{"compound": "MgGeWN₄", "space_group": "R3", "method": "r2SCAN meta-GGA", "crystal density [g/cm3]": 5.66, "decomposition energy ΔEd (compound minus competing phases) [meV per atom]": 109, "energy of cohesion [eV atom⁻¹]": 5.23}
{"compound": "NbWB(041) slab", "space_group": "Cmcm", "method": "r2SCAN meta-GGA", "WF [eV]": 4.98}
{"compound": "Y₅SiS₄", "space_group": "I4/m", "method": "r2SCAN meta-GGA", "net spin moment [μB/atom]": 0.00}
{"compound": "RbPt3In5Ga", "space_group": "Pmmn", "method": "HSE06 hybrid DFT", "calculated band-gap energy [eV]": 0.00}
{"compound": "Ti₅Ga₂(001) slab", "space_group": "Imma", "method": "DFT (PBEsol)", "WF [eV]": 3.78}
{"compound": "KWO₃", "space_group": "P6₃/mmc", "method": "r2SCAN meta-GGA", "crystal density [g/cm3]": 6.69, "decomposition energy ΔEd (compound minus competing phases) [meV per atom]": 138, "energy of cohesion [eV atom⁻¹]": 5.66, "DOS at the Fermi level [per eV per atom]": 0.28}
{"compound": "ordered ScAs₀.₅P₀.₅(10-10) slab", "space_group": "P6₃/mmc", "method": "r2SCAN meta-GGA", "WF [eV]": 4.67}
{"compound": "Ru8GeSi7", "space_group": "Pm-3m", "method": "DFT (PBEsol)", "volume per atom [Å³/atom]": 12.5}
{"compound": "BaSc₄Ti₂₂Tc₂₄", "space_group": "P4/mmm", "method": "DFT (PBEsol)", "ΔEf [eV atom⁻¹]": -0.41}
{"compound": "WMo2GaSi5", "space_group": "C2", "method": "r2SCAN meta-GGA", "decomposition energy ΔEd (compound minus competing phases) [meV per atom]": 36, "DOS at the Fermi level [per eV per atom]": 0.26}
{"compound": "Zr₂Ru₃In₂", "space_group": "I4/mmm", "method": "r2SCAN meta-GGA", "crystal density [g/cm3]": 9.52, "energy of cohesion [eV atom⁻¹]": 5.45, "DOS at the Fermi level [per eV per atom]": 0.166}
{"compound": "MgTaAs₂(11-28) slab", "space_group": "P6₃/mmc", "method": "r2SCAN meta-GGA", "specific surface energy [J m-2]": 1.04}